Computed values

Q: What does r2SCAN+rVV10 shifted to the HSE06 gap give for CsCoTiSe3 (P21/m)?
A: The refractive index extrapolated to infinite wavelength is 3.19, the ε_∞ is 10.1, the RI at 589 nm is 3.03, the double refraction at long wavelengths is 1.004, the birefringence at a wavelength of 589 nm is 0.171 and the direct absorption onset at α = 1 μm⁻¹ is 0.98 eV.

Q: What does r2SCAN shifted to the HSE06 gap give for PbFeIO6 (P312)?
A: The refractive index extrapolated to infinite wavelength is 2.07, the ε_∞ is 4.27, the RI at 589 nm is 2.14, the double refraction at long wavelengths is 0.042, the birefringence at a wavelength of 589 nm is 0.046 and the Abbe number is 17.

Q: What does r2SCAN+rVV10 shifted to the HSE06 gap give for Ba14Sn3As12 (R3)?
A: The refractive index extrapolated to infinite wavelength is 3.12, the ε_∞ is 9.77, the RI at 589 nm is 3.99, the double refraction at long wavelengths is 0.123, the birefringence at a wavelength of 589 nm is 0.674 and the direct absorption onset at α = 1 μm⁻¹ is 1.56 eV.

Task: estimate the r2SCAN shifted to the HSE06 gap result for Sr2ZnO3 (Immm).
Answer: refractive index extrapolated to infinite wavelength 1.94, ε_∞ 3.78, RI at 589 nm 2.00, double refraction at long wavelengths 0.087, birefringence at a wavelength of 589 nm 0.112 and direct absorption onset at α = 1 μm⁻¹ 3.55 eV